a-InGaZnO₄ at a low density of 5.24 g/cm³, O atom (bonded to 2 In, 1 Ga and 1 Zn at 1.82 to 2.53 Å), defect-free quenched configuration #8
functional: HSE06 on r2SCAN geometries
remark: such values missed their lab check; a learned potential made the glass
¹⁷O quadrupole coupling constant (C_Q): -2.07 MHz